Calculated properties

tetragonal Fe2Pt (001) surface (I4_1/amd), 5.6 Å slab / PBEsol+DMFT / long-time d-shell moment in the paramagnet (maximum over sites) 2.639 Bohr magnetons / maximum equal-time d-shell moment 2.840 Bohr magnetons
rhombohedral Ga2In3P2Sb3 (R3m) / HISS+SOC (remark: doubtful: the k-points may have missed a band edge, or a crossing of bands) / computed energy gap 0.2 eV
perovskite FeO3Sr, Zr_Sr, doped with 25% zirconium / DFT (r2SCAN) (remark: doubtful: the result may have an error that comes from the set-up or the analysis) / average of the 12 shortest interatomic distances from the doping site 2.535 Å
trigonal GeHfTi (P31m), neutral V_Ge (next to 6 Hf and 3 Ti), 27 atoms per supercell / r²SCAN+SOC / density of states within about 0.4 eV of the Fermi energy 0.657 states/eV per atom